Computed values

According to GGA-PBEsol, a substitutional tungsten impurity at the niobium site (W$_{Nb}$) in NbMo$_{5}$ [C2/m, monoclinic] (1-in-6 replacement) (remark: doubtful) has an energy of substitution of 0.22 eV.